formula; space group; case; functional; remark; result
chalcopyrite MgGeP2; -; Rh_Mg defect, 1 out of 8; HSE06; -; energy of substitution 1.25 eV
Hf2Sn; I4/mmm; (001) surface, 14.4 Å film; mBEEF; -; workfunction 3.92 eV
Zr3Te; -; (110)-oriented slab, film thickness ~10 Å; LDA (VWN); -; D(E) averaged from about 0.2 eV below to about 0.2 eV above E_F 1.135 states/eV per atom
TaZr3Te8; R-3m, No. 166; -; HSE06+D3(BJ); -; calculated electronic band gap 0.00 eV
ZnSr2Ba2; I4/mmm, No. 139; -; PET-OMAD-S (machine-learned potential); -; "shear modulus (VRH average) 9.31 GPa; aggregate Young's modulus Y (VRH) 22.51 GPa; second-order elastic constant C11 29.64 GPa; second-order elastic constant C12 3.47 GPa; second-order elastic constant C13 7.86 GPa; second-order elastic constant C33 19.49 GPa"
auricupride (Cu3Au); -; Ca_Cu defect, 1 out of 24; r2SCAN-L; -; D(E) averaged from about 0.4 eV below to about 0.4 eV above E_F 0.304 states/eV per atom
NiPd3Fe2 (100) surface; C2/m, No. 12; 3.9 Å thick film; GGA-PBEsol; -; "mean nearest-neighbour distance 2.450 Å; distance between the top and bottom atomic planes of the slab 2.746 Å; shortest interatomic distance d_min 2.413 Å"
FeB-type ZrGe; -; Sb_Ge defect, 1 out of 16; LDA; doubtful: it includes the strain energy of another functional's geometry; energy of substitution 1.08 eV
PdBa2S; Imma, No. 74; -; PET-OMAD-S+D3(BJ) (machine-learned potential); -; heat of formation -1.22 eV atom⁻¹
Li2CdSb; Fm-3m; (110) surface, 9.5 Å film; LDA; -; calculated electronic band gap 0.00 eV
Zn2WTi5 (100) surface; I4/mmm, No. 139; 11.3 Å thick film; r²SCAN; -; workfunction 4.34 eV
Al3Cu2; P-3m1, No. 164; Be_Al defect (6-fold site), 1 out of 18; HSE12s; -; D(E) averaged from about 0.4 eV below to about 0.4 eV above E_F 0.226 states/eV per atom
ordered In0.8Al0.2P (100) surface; I-4m2, No. 119; 8.2 Å thick film; LDA; -; ionization potential (IP) 5.29 eV
InPt5 (010) surface; Cmmm, No. 65; 6.0 Å thick film; HSE06; -; calculated electronic band gap 0.00 eV
NbCu3S2Te2; Cmm2, No. 35; Cl_Te defect, 1 out of 8; HSE06; doubtful; calculated width of the largest electronic gap close to E_F 0.962 eV
Sc2Sn3Bi; I41/amd; Ge substituting for Sn (next to 2 Bi, 6 Sc and 4 Sn), 1 in 12; r²SCAN; -; energy of substitution 0.10 eV
AlGaNP; Pmc2_1, No. 26; S_N defect, 1 out of 8; HSE06; -; "calculated width of the largest electronic gap close to E_F 1.102 eV; calculated occupied-unoccupied gap 0.000 eV"
HfAs (110) surface; Cmcm, No. 63; 10.0 Å thick film; r2SCAN+SOC; -; workfunction 4.44 eV
Sn2Pb3Cd5Se4Te6; C2, No. 5; -; HSE06; doubtful: it includes the strain energy of another functional's geometry; heat of formation -0.43 eV atom⁻¹
VSe2H; -; neutral Se vacancy in a sheet, 48-atom cell; LDA; -; conduction band minimum below the vacuum level 5.04 eV
CdMg5S6; C2/m, No. 12; -; LDA; -; calculated minimum direct band gap 1.854 eV
SnIn3Au3 (11-20) surface; R-3, No. 148; 8.2 Å thick film; GGA-PBEsol; -; surface energy σ 0.55 J m-2
ScMg7; Fm-3m, No. 225; V_Sc (q = 0) defect, 64-atom supercell; LAK; -; D(E) averaged from about 0.4 eV below to about 0.4 eV above E_F 0.621 states/eV per atom
Zn3Cu2Au4; C2/m, No. 12; -; PET-MAD-S 1.6 (machine-learned potential); -; K_0 116 GPa
ordered InP0.5As0.5 (11-20) surface; P-6m2, No. 187; 7.7 Å thick film; PBEsol+D3(BJ); doubtful; D(E) averaged from about 0.2 eV below to about 0.2 eV above E_F 0.365 states/eV per atom
Ag2CaGeF8; Cmmm, No. 65; -; GGA-PBEsol; doubtful; harmonic mean of the directional hole effective masses 5.109 m_e
Mn2CaSb2 (11-20) surface; P-3m1, No. 164; 6.3 Å thick film; LDA; not the ground state; workfunction 3.84 eV
Fe3Ta2Ti; P4/mmm, No. 123; -; OFR2; -; "D(E) averaged from about 0.4 eV below to about 0.4 eV above E_F 0.701 states/eV per atom; DOS spin polarization near E_F 61.58 %; maximum spin magnetic moment on a single atom 1.190 μB"
Zr8NO2 (10-10) surface; P-3m1, No. 164; 11.7 Å thick film; r²SCAN; -; calculated electronic band gap 0.00 eV
orthorhombic BaSiO3; -; Sn_Si defect, 1 out of 8; HSE06; -; energy of substitution 5.40 eV
ordered Ga1.25Al0.75NP; R3m, No. 160; C_N defect (site 2 of 4), 1 out of 12; HSE06; doubtful; "net μ_spin per cell 0.000 μB; maximum spin magnetic moment on a single atom 0.097 μB"
CsBr; -; (10-10)-oriented slab, ≈13 Å thick, Cs → Tl substitution at the outermost Cs sites; HSEsol; -; ionization potential (IP) 6.26 eV